{"compound": "the reaction Ni(dmap)* → Ni(CH3N(CH2)CH2CH(CH3)O)* + H* on Ni(111)", "system": "dmap: 1-dimethylamino-2-propoxide", "method": "rev-vdW-DF2", "remark": "this method missed its lab check", "forward activation barrier from the adsorbed reactant [eV]": 1.22}
{"compound": "surface reaction CHNH_ads → CH_ads + NH_ads on Mo₃Si(110), Si termination", "method": "optB88-vdW//rev-vdW-DF2", "remark": "the same calculation in rev-vdW-DF2 missed its lab check", "forward activation barrier from the adsorbed reactant [eV]": 0.94}
{"compound": "dissociation of adsorbed AlF₂I into adsorbed AlFI and an adsorbed F atom on Al-terminated γ-TiAl(110)", "method": "rev-vdW-DF2", "remark": "this method missed its lab check", "forward activation barrier from the adsorbed reactant [eV]": 0.64, "transition-state level on the energy profile, with the gas-phase reactant as zero [eV]": -1.64}
{"compound": "dissociation of adsorbed AlHCl into AlH* and Cl* on Al-terminated RuAl(100)", "method": "r2SCAN+rVV10//rev-vdW-DF2", "remark": "the same calculation in rev-vdW-DF2 missed its lab check", "forward activation barrier from the adsorbed reactant [eV]": 0.60}
{"compound": "reaction Cu(dmap)* → Cu(CH3N(CH3)CH2CH(CH2)O)* + H* on Al-terminated θ-CuAl2(001)", "system": "dmap: 1-dimethylamino-2-propoxide", "method": "optB88-vdW//rev-vdW-DF2", "remark": "the same calculation in rev-vdW-DF2 missed its lab check", "forward activation barrier from the adsorbed reactant [eV]": 1.66}
{"compound": "cyclo[CH₂CH₂CH₂CH₂CH₂CH₂CHCH]_ads → cyclo[CH₂CH₂CH₂CHCH₂CH₂CHCH]_ads + H_ads at the rhodium (211) surface", "method": "r2SCAN+rVV10//rev-vdW-DF2", "remark": "the same calculation in rev-vdW-DF2 missed its lab check; the slab's lower magnetic state isn't used", "forward activation barrier from the adsorbed reactant [eV]": 0.57, "transition-state level on the energy profile, with the gas-phase reactant as zero [eV]": -1.87}
{"compound": "CHCHC* dissociation to CCHC* + H* at the (211) surface of iridium", "method": "r2SCAN+rVV10//rev-vdW-DF2", "remark": "the same calculation in rev-vdW-DF2 missed its lab check", "forward activation barrier from the adsorbed reactant [eV]": 1.23}
{"compound": "elementary step CHNH₂* → CHNH* + H* on the Si-terminated (210) surface of HfSi (cell with b < c < a)", "method": "r2SCAN+rVV10//rev-vdW-DF2", "remark": "the same calculation in rev-vdW-DF2 missed its lab check", "forward activation barrier from the adsorbed reactant [eV]": 1.50}